DFT results

trigonal Bi2B9S9 in P-3m1, #164, no spin | r2SCAN+rVV10 | bulk modulus 44 GPa
tetragonal In5Cu2Co8Ti5 in I4/m, #87 | r²SCAN | bulk modulus 142 GPa
tetragonal Ti5N4 in I4/m, #87, no spin | r²SCAN | bulk modulus 242 GPa
tetragonal NiSb2O6 in P4_2/mnm, #136 | r2SCAN+U | bulk modulus 202 GPa
trigonal IrTiBaO6 in P312, #149 | r²SCAN | bulk modulus 98 GPa
cubic Sc2HgS4 in Fd-3m, #227 | r²SCAN | bulk modulus 76 GPa
tetragonal Nb11O13 in P4/mmm, #123 | r²SCAN | bulk modulus 243 GPa
Rb3K(BF4)4 in Pm | r²SCAN | bulk modulus 21 GPa
monoclinic CuSi2O5 in P2/m, #10 | r2SCAN+U+rVV10 | bulk modulus 59 GPa
hexagonal Ta5CN4 in P-6m2, #187 | r²SCAN | bulk modulus 346 GPa
rhombohedral CoMn3Si4 in R3, #146 | r²SCAN | bulk modulus 187 GPa
cubic FeWSi in F-43m, #216 | PBEsol | bulk modulus 251 GPa
tetragonal AlMnSi in I4mm, #107 | r²SCAN | bulk modulus 174 GPa
triclinic NbTiMg2O5N in P-1, #2 | r²SCAN | bulk modulus 170 GPa
tetragonal InKSe2 in I4/mcm, #140 | r2SCAN+rVV10 | bulk modulus 27 GPa
cubic Zn4Rh3Co in Im-3m, #229 | r²SCAN | bulk modulus 178 GPa